DFT results

* isolated Cl⁰–Rb⁰ atom pair, lowest electronic state found, relative to the separated-atom limit: scalar-relativistic PBE0 (remark: not checked against measurements) potential energy of interaction with the atoms 0.5 Å apart 1220.9 eV, potential energy of interaction with the atoms 0.6 Å apart 694.1 eV, potential energy of interaction with the atoms 0.7 Å apart 433.3 eV, potential energy of interaction with the atoms 0.8 Å apart 285.4 eV, potential energy of interaction with the atoms 0.9 Å apart 191.9 eV, potential energy of interaction with the atoms 1 Å apart 128.8 eV
* isolated Ca⁰–Ti⁰ atom pair, lowest electronic state found, relative to the separated-atom limit: scalar-relativistic r²SCAN (remark: not checked against measurements) potential energy of interaction with the atoms 0.2 Å apart 8466.3 eV, potential energy of interaction with the atoms 0.25 Å apart 5364.5 eV, potential energy of interaction with the atoms 0.3 Å apart 3524.1 eV, potential energy of interaction with the atoms 0.35 Å apart 2404.1 eV, potential energy of interaction with the atoms 0.4 Å apart 1683.9 eV, potential energy of interaction with the atoms 0.45 Å apart 1214.3 eV
* isolated Rb⁰–Zr⁰ atom pair, lowest electronic state found, relative to the separated-atom limit: scalar-relativistic CCSD(T) (remark: not checked against measurements) potential energy of interaction with the atoms 0.4 Å apart 4344.4 eV, potential energy of interaction with the atoms 0.45 Å apart 3180.6 eV, potential energy of interaction with the atoms 0.5 Å apart 2290.0 eV, potential energy of interaction with the atoms 0.6 Å apart 1238.5 eV, potential energy of interaction with the atoms 0.7 Å apart 735.2 eV, potential energy of interaction with the atoms 0.8 Å apart 466.9 eV
* an isolated pair of neutral Xe and Bi atoms, lowest electronic state found, relative to the separate atoms: scalar-relativistic LDA (remark: not checked against measurements; lacks spin-orbit coupling, which matters here) potential energy of interaction with the atoms 3.25 Å apart 0.122 eV, potential energy of interaction with the atoms 3.5 Å apart -0.015 eV, potential energy of interaction with the atoms 3.75 Å apart -0.062 eV, potential energy of interaction with the atoms 4 Å apart -0.069 eV
* an isolated pair of neutral Cu and Nb atoms, lowest electronic state found, relative to the separate atoms: scalar-relativistic ωB97M-V (remark: not checked against measurements) potential energy of interaction with the atoms 2.2 Å apart -1.352 eV
* isolated I⁰–Os⁰ atom pair, lowest electronic state found, relative to the separated-atom limit: scalar-relativistic PBE0 (remark: not checked against measurements) potential energy of interaction with the atoms 0.4 Å apart 8608.8 eV, potential energy of interaction with the atoms 0.45 Å apart 5976.9 eV, potential energy of interaction with the atoms 0.5 Å apart 4296.1 eV, potential energy of interaction with the atoms 0.6 Å apart 2382.0 eV, potential energy of interaction with the atoms 0.7 Å apart 1372.9 eV, potential energy of interaction with the atoms 0.8 Å apart 815.0 eV
* isolated B⁰–Rb⁰ atom pair, lowest electronic state found, relative to the separated-atom limit: scalar-relativistic MP2 (remark: not checked against measurements) potential energy of interaction with the atoms 1.5 Å apart 6.527 eV, potential energy of interaction with the atoms 1.6 Å apart 4.659 eV, potential energy of interaction with the atoms 1.8 Å apart 2.269 eV, potential energy of interaction with the atoms 2 Å apart 0.834 eV, potential energy of interaction with the atoms 2.2 Å apart -0.015 eV, potential energy of interaction with the atoms 2.4 Å apart -0.448 eV
* isolated Ir⁰–Pt⁰ atom pair, lowest electronic state found, relative to the separated-atom limit: scalar-relativistic CCSD(T) (remark: not checked against measurements; lacks spin-orbit coupling, which matters here) potential energy of interaction with the atoms 1.8 Å apart 2.897 eV
* isolated Li⁰–Ga⁰ atom pair, lowest electronic state found, relative to the separated-atom limit: scalar-relativistic LDA (remark: not checked against measurements) potential energy of interaction with the atoms 0.07 Å apart 11312.8 eV, potential energy of interaction with the atoms 0.1 Å apart 6623.4 eV, potential energy of interaction with the atoms 0.125 Å apart 4618.8 eV, potential energy of interaction with the atoms 0.15 Å apart 3363.9 eV, potential energy of interaction with the atoms 0.2 Å apart 1922.7 eV, potential energy of interaction with the atoms 0.25 Å apart 1179.9 eV
* isolated Si⁰–Y⁰ atom pair, lowest electronic state found, relative to the separated-atom limit: scalar-relativistic MP2 (remark: not checked against measurements; less sure, as one determinant describes the pair poorly) potential energy of interaction with the atoms 1.5 Å apart 13.11 eV, potential energy of interaction with the atoms 1.6 Å apart 8.169 eV
* isolated Al⁰–As⁰ atom pair, lowest electronic state found, relative to the separated-atom limit: scalar-relativistic r²SCAN (remark: not checked against measurements) potential energy of interaction with the atoms 1.8 Å apart 0.299 eV, potential energy of interaction with the atoms 2 Å apart -1.502 eV, potential energy of interaction with the atoms 2.2 Å apart -2.183 eV
* an isolated pair of neutral Ru and I atoms, lowest electronic state found, relative to the separate atoms: scalar-relativistic ωB97M-V (remark: not checked against measurements) potential energy of interaction with the atoms 0.8 Å apart 652.7 eV, potential energy of interaction with the atoms 0.9 Å apart 412.7 eV, potential energy of interaction with the atoms 1 Å apart 267.5 eV, potential energy of interaction with the atoms 1.1 Å apart 175.0 eV, potential energy of interaction with the atoms 1.2 Å apart 114.1 eV, potential energy of interaction with the atoms 1.3 Å apart 74.30 eV
* isolated Rb⁰–Hg⁰ atom pair, lowest electronic state found, relative to the separated-atom limit: scalar-relativistic CCSD(T) (remark: not checked against measurements) potential energy of interaction with the atoms 3 Å apart 0.367 eV, potential energy of interaction with the atoms 3.25 Å apart 0.134 eV, potential energy of interaction with the atoms 3.5 Å apart 0.026 eV
* isolated Ru⁰–Pt⁰ atom pair, lowest electronic state found, relative to the separated-atom limit: scalar-relativistic r²SCAN (remark: not checked against measurements) potential energy of interaction with the atoms 0.9 Å apart 413.5 eV, potential energy of interaction with the atoms 1 Å apart 248.5 eV
* isolated Si⁰–Ba⁰ atom pair, lowest electronic state found, relative to the separated-atom limit: scalar-relativistic r²SCAN (remark: not checked against measurements) potential energy of interaction with the atoms 2 Å apart 1.239 eV, potential energy of interaction with the atoms 2.2 Å apart -0.510 eV, potential energy of interaction with the atoms 2.4 Å apart -1.459 eV
* an isolated pair of neutral Pt atoms, lowest electronic state found, relative to the separate atoms: scalar-relativistic LDA (remark: not checked against measurements) potential energy of interaction with the atoms 0.45 Å apart 7945.5 eV, potential energy of interaction with the atoms 0.5 Å apart 5514.9 eV, potential energy of interaction with the atoms 0.6 Å apart 2832.9 eV, potential energy of interaction with the atoms 0.7 Å apart 1569.4 eV, potential energy of interaction with the atoms 0.8 Å apart 905.1 eV, potential energy of interaction with the atoms 0.9 Å apart 536.5 eV